DFT results

Compound; Symmetry; Method; Result
Ta4Ru5Ga; P4/mmm; DFT-r2SCAN; "n(Ga 4p) per atom summed over filled states 2.2; mean energy of the filled gallium 4p states measured from the Fermi level -4.39 eV"
orthorhombic Ga3Ni5La2; Ibam, #72; DFT-r2SCAN; "n(La 5d) per atom summed over filled states 2.3; mean energy of the filled lanthanum 5d states measured from the Fermi level -2.68 eV; n(La 4f) per atom summed over filled states 0.2; mean energy of the filled lanthanum 4f states measured from the Fermi level -1.72 eV; n(Ni 3d) per atom summed over filled states 8.9; mean energy of the filled nickel 3d states measured from the Fermi level -1.82 eV"
monoclinic WNa3KO5; C2/m, #12; DFT-r2SCAN; "n(K 3p) per atom summed over filled states 6.0; occupied K 3p band center relative to the valence band maximum -11.87 eV; n(W 5d) per atom summed over filled states 3.2; occupied W 5d band center relative to the valence band maximum -3.77 eV; n(O 2p) per atom summed over filled states 5.0; occupied O 2p band center relative to the valence band maximum -1.83 eV"
triclinic C21H28Cl6O3; P1, #1; r2SCAN+rVV10; "n(C 2p) per atom summed over filled states 2.8; occupied C 2p band center relative to the valence band maximum -5.11 eV; n(H 1s) per atom summed over filled states 0.7; occupied H 1s band center relative to the valence band maximum -5.40 eV; n(O 2p) per atom summed over filled states 4.5; occupied O 2p band center relative to the valence band maximum -4.93 eV"
monoclinic ordered HfGe0.5Si0.5; P21/m, #11; DFT-r2SCAN; "n(Si 3p) per atom summed over filled states 2.9; mean energy of the filled silicon 3p states measured from the Fermi level -4.16 eV"
monoclinic In2MnSbSe6; C2/c, #15; r2SCAN+rVV10; "n(Mn 3d) per atom summed over filled states 5.3; mean energy of the filled manganese 3d states measured from the Fermi level -3.33 eV; n(In 5s) per atom summed over filled states 1.0; mean energy of the filled indium 5s states measured from the Fermi level -6.51 eV; n(In 5p) per atom summed over filled states 1.6; n(Sb 5s) per atom summed over filled states 1.9"
trigonal LuGeTe3; P-31m, #162; r2SCAN+rVV10; "n(Te 5s) per atom summed over filled states 1.8; occupied Te 5s band center relative to the valence band maximum -10.49 eV; n(Te 5p) per atom summed over filled states 4.4; occupied Te 5p band center relative to the valence band maximum -1.96 eV"
Cs13Nb2In6As10; P-1; r2SCAN+rVV10; "n(Cs 5p) per atom summed over filled states 5.9; occupied Cs 5p band center relative to the valence band maximum -10.61 eV; n(Nb 4d) per atom summed over filled states 4.2; n(In 5s) per atom summed over filled states 1.4; occupied In 5s band center relative to the valence band maximum -5.03 eV; n(In 5p) per atom summed over filled states 1.8"
monoclinic RhLiI4; C2/m, #12; r2SCAN+rVV10; "n(Rh 4d) per atom summed over filled states 8.0; occupied Rh 4d band center relative to the valence band maximum -2.62 eV; n(I 5p) per atom summed over filled states 5.2; occupied I 5p band center relative to the valence band maximum -2.63 eV"
orthorhombic C6H5AgN2S; P212121, #19; r2SCAN+rVV10; "n(H 1s) per atom summed over filled states 0.7; occupied H 1s band center relative to the valence band maximum -7.01 eV; n(S 3p) per atom summed over filled states 4.3; occupied S 3p band center relative to the valence band maximum -3.36 eV"
rhombohedral TlAl3B4O12; R32, #155; DFT-r2SCAN; "n(B 2p) per atom summed over filled states 1.0; occupied B 2p band center relative to the valence band maximum -4.76 eV; n(O 2p) per atom summed over filled states 5.0; occupied O 2p band center relative to the valence band maximum -3.00 eV"
monoclinic Sn3Mo2Sc4C3; C2/c, #15; DFT-r2SCAN; "n(Sc 3d) per atom summed over filled states 1.9; mean energy of the filled scandium 3d states measured from the Fermi level -2.62 eV; n(Mo 4d) per atom summed over filled states 5.1; mean energy of the filled molybdenum 4d states measured from the Fermi level -3.00 eV; n(Sn 5s) per atom summed over filled states 1.5; mean energy of the filled tin 5s states measured from the Fermi level -7.61 eV"